{"formula": "Ni2Al3", "sg": "P-3m1, No. 164", "case": "iridium diffusion by exchange with a vacancy, Al-site substitutional–vacancy pair, vacancy also on the Al site", "xc": "DFT (r2SCAN)", "remark": "in the lowest pair an atom of Ni has filled the Al vacancy and left its own site empty", "Bader charge of Ir (in the lowest state) [e]": -2.28, "magnetic moment of Ir (in the lowest state) [μB]": 0, "relaxation volume (in the lowest state) [Å³]": -8.6, "shortest Ir-Ni distance (in the lowest state) [Å]": 2.50, "shortest Ir-Al distance (in the lowest state) [Å]": 2.53}
{"formula": "4H-SiC", "case": "(O_C + Ti_Si) complex, 4H polytype, charge -1, spin 1/2, on the hexagonal site of C and the quasi-cubic site of Si, about Cs symmetry, nucleus: O with 2 Si at 1.68 Å and 1 Ti at 2.04 Å, part of the defect, 2.04 Å from the atom with the most spin", "xc": "DD-PBE0 on HSE06 geometries", "isotropic ¹⁷O hyperfine coupling a [MHz]": 8.97, "axial ¹⁷O hyperfine coupling b (A∥ = a + 2b) [MHz]": 0.62, "net spin on the atom (in its Voronoi cell) [electrons]": 0.003}
{"formula": "H-terminated Ge(110) (one H per top Ge atom) with 6.6 H per nm² replaced by Cl", "case": "reaction H(surface) + HCl(g) → Cl(surface) + H2(g), surface area of 1.36 nm² per cell", "xc": "rev-vdW-DF2//r²SCAN+rVV10", "remark": "r2SCAN+rVV10 missed its lab check on metals", "mean reaction energy (from zero up to this coverage) [eV]": -0.59, "mean reaction energy (from 4.4 per nm² up to this coverage) [eV]": -0.35}
{"formula": "ZnTe", "sg": "F-43m", "case": "Ti on Zn's site, in its lowest form at each charge", "xc": "DD-r²SCAN", "remark": "not checked against measurements", "transition level above valence band (+1/0) [eV]": 0.68, "pressure coefficient of the transition level's height above the valence band (+1/0) [meV/GPa]": -9, "pressure coefficient of the transition level's depth below the conduction band (+1/0) [meV/GPa]": 115}